Calculated properties

Ge4SeS3 [No. 2], Mg in an interstitial position, ordered alloy | HSE06 | nearest-neighbor Mg-S distance (charge state +2): 2.39 Å